Simulation summary

Formula, Space group, System, Theory, Remark, Result, lab value
Sn3Si, P3m1, uniaxial [0001] strain of -2.25%, GGA-PBE, -, volume per atom 32.0 A^3/atom, -
YAl2, Fd-3m, -, r²SCAN, -, bulk modulus K 86 GPa, bulk modulus = 80 GPa
GeSiO4, I-4, "ε_biax = +1.5% in the (110) plane, all other strains zero", HSE06@PBE, -, calculated band gap 6.27 eV, -
LiSr2InSb2, Pmn21, +2.25% shear strain between [010] and [001], GGA-PBE, -, average nearest-neighbor distance 3.074 angstrom; shortest Li–neighbor distance in the first coordination shell 2.819 angstrom; maximum distance from Li to its first-shell neighbors 2.893 angstrom, -
Sc2AlN3, I4/mmm, -, r²SCAN, -, min. optical phonon freq. at Γ (imag. as negative) 43.71 1/cm, -
magnesium monoxide (MgO), P42/mnm, -, HSE06@PBE, -, calculated E_g^dir 5.066 eV, "MgO (rock-salt, Fm-3m): band gap = 7.8 eV (approximate)"
PtFe5, Cmmm, -, GGA-PBE, -, volume per atom 12.6 A^3/atom, -
Mn2PBr, R3m, -, r²SCAN, not the ground state, density of states within about 0.2 eV of the Fermi energy 0.554 states/eV per atom; mean carrier speed at the Fermi energy 1.732 10⁵ m/s; near-E_F spin polarization -71.59 %; maximum local spin moment 4.397 μ_B, -
In2BSb2As, Imm2, -, r²SCAN, -, ΔH_f 0.10 eV per atom, -
Cs2Ge2Cl3I3, P-4m2, -, HSE06@PBE, -, calculated E_g^dir 0.808 eV, -
Fe2CoPt, Immm, -, PET-OMat-S (machine-learned potential), -, G_VRH 56.58 GPa; polycrystalline Young's modulus (Hill) 153.4 GPa; Voigt-Reuss-Hill Poisson ratio ν_VRH 0.356; polycrystalline longitudinal sound velocity 4.605 km s⁻¹; transverse elastic wave velocity in the polycrystal 2.180 km s⁻¹; Debye temperature (elastic) 312.6 K, -
Si3C2Ge, P3m1, -, GGA-PBEsol, doubtful, density of states within about 0.4 eV of the Fermi energy 0.148 states/eV per atom, -
WMoS2Se2, P3m1, P = 1.5 GPa, GGA-PBE, -, orientationally averaged effective hole mass (harmonic average) 0.743 m_0, -
PbSnCTe, R3m, -, rVV10, without LO-TO splitting, ω_max(Γ) 526 1/cm, -
ThCr2Si2-type BaNi2As2, -, uniaxial [001] strain of +1%, MACE-MPA-0 (machine-learned potential), -, strain energy per atom 0.229 meV per atom; tension-positive uniaxial stress 0.346 GPa, -
cubic perovskite calcium metastannate, Pm-3m, -, PET-OMAD-S (machine-learned potential), -, min. optical phonon freq. at Γ (imag. as negative) -143.4 1/cm, -